Simulation summary

At the HSE06 level, a neutral N interstitial defect in tetragonal Ti3Si2 (space group P4/mbm, No. 127) (calculated in a cell of 30 atoms) shows a density of states within about 0.4 eV of the Fermi energy of 0.445 states/eV per atom.
According to SevenNet-l3i5 (machine-learned potential), tetragonal CoCr2B2 (space group P4/mbm, No. 127) (remark: without LO-TO splitting) has an ω_max(Γ) of 628 cm⁻¹.
According to HSE12s, Ti7VMo4Co4 (space group Fd-3m) (far pair) has a density of states within about 0.4 eV of the Fermi energy of 0.421 states/eV per atom.
At the HSE06 level, a neutral Ag-on-La antisite in cubic Ag5La (space group F-43m, No. 216) (24-site supercell, μ_La at the La-rich limit) (remark: doubtful: it includes the strain energy of another functional's geometry) shows a ΔEf of 2.4 eV.
According to WC, the (110) surface of CdSiSb2 (space group I-42d) (9.0 Å film) has a CBM depth below vacuum of 4.3 eV.
At the mBEEF level, Gd substituting for W in hexagonal WSi2 (space group P6222) (1 in 9) (remark: doubtful) shows a total magnetization of the cell of 7.234 μB and a highest spin magnetic moment among all atomic sites of 6.898 μB.
According to PBEsol, a (100) slab of orthorhombic NiCo3SiGe (space group Pmn21, No. 31) (film 5.5 angstroms in thickness) has a magnetization M of 0.4 μ_B/atom.
At the PBEsol level, the (11-20) surface of NdAl2Ge2 (space group P-3m1) (4.2 Å film) shows a calculated bandgap of 0.0 eV.
At the HSE06 level, the (110) surface of PtAg3Zn4 (space group P4/mmm) (10.2 Å film) (remark: doubtful) shows a density of states within about 0.2 eV of the Fermi energy of 0.304 states/eV per atom.
According to r²SCAN, monoclinic ZnHg2Cd3Se6 (space group Pm, No. 6) has a lattice constant a of 7.435 Å, a b of 4.286 Å and a lattice constant c of 10.53 Å.
At the HSE12s level, hexagonal AlTa4C3 (space group P63/mmc, No. 194) shows a density of states within about 0.4 eV of the Fermi energy of 0.276 states/eV per atom.
Experimentally, bulk CdAg2GeS4 (orthorhombic, Pna2_1, Pna21) has a band gap of 2.32 eV. At the HSE06 level, a (100) slab of tetragonal CdAg2GeS4 (space group I-42m, No. 121) (film 13.9 angstroms in thickness) shows a calculated minimum vertical band gap of 1.732 eV.
At the PBEsol level, Ge replacing As (next to 4 Ga) in trigonal Al3Ga5N6As2 (space group P3m1, No. 156) (on 1 of 6 sublattice sites) (remark: doubtful) shows a ΔE_sub of 0.1 eV.
At the LDA level, a neutral Ga-site vacancy (site 6 of 6) in rhombohedral Ga3InSb4 (space group R3m, No. 160) (pure-element reservoirs, 48-atom supercell) (remark: doubtful: it includes the strain energy of another functional's geometry) shows a ΔEf of 2.0 eV.
According to rVV10, a two-dimensional crystal of O3-cobalt dioxide (2-layer slab) has a density of states within about 0.2 eV of the Fermi energy of 0.788 states/eV per atom, a spin polarisation of the electronic states near the Fermi level of -75.56 % and a highest spin magnetic moment among all atomic sites of 0.713 μB.
At the r²SCAN level, a (001) slab of monoclinic Sn4Ni2Pd (space group C2/m, No. 12) (film 10.1 angstroms in thickness) shows a γ_surf of 1.0 J/m².
According to r²SCAN, a neutral Ru-on-Ge antisite in tetragonal GaZn2Ru4Ge (space group P4/mmm, No. 123) (calculated in a cell of 32 atoms) has an average outward displacement of the defect's nearest neighbors of 0.041 Å and a maximum host-atom displacement Δr_max of 0.045 Å.
According to LDA, Ti substituting for Sc in Mg9LaSc2 (space group C2/m) (1 in 6) (remark: doubtful: it includes the strain energy of another functional's geometry) has a ΔE_sub of 1.2 eV.
At the SevenNet-0+D3(BJ) (machine-learned potential) level, triclinic CsHS2O7 (space group P-1, No. 2) shows a heat of formation of -1.6 eV/atom.
According to PET-OMat-S (machine-learned potential), orthorhombic HgCd4SSe4 (space group Imm2, No. 44) has a heat of formation of -0.5 eV/atom.
At the r²SCAN level, ZrRh3Zn2 (space group P-3m1) shows an atomic volume of 15 A^3/atom.
At the r2SCAN+rVV10 level, the (111) surface of Ir6Al2B (space group Fm-3m) (13.6 Å film) shows a density of states within about 0.2 eV of the Fermi energy of 0.597 states/eV per atom.
At the r²SCAN level, the (11-20) surface of CoNiCu2 (space group R3m) (3.7 Å film) shows a vacuum work function of 4.3 eV.
At the HSE06+D3(BJ) level, a neutral S-site vacancy (site 3 of 3) in monoclinic Mo2S3Te (space group P2/m, No. 10) (calculated in a cell of 24 atoms) shows a calculated largest energy gap near the Fermi level of 0.381 eV and a calculated highest occupied to lowest unoccupied eigenvalue gap of 0.381 eV.